Formula  Symmetry  Theory  Remark  Energy of mixing from Pb3Mg2Se2Te3 and Sn3Mg2Se2Te3 in the Immm structure [meV/atom]
Sn2PbMg2Se2Te3  #71  B1WC  doubtful: it includes the strain energy of another functional's geometry  1.020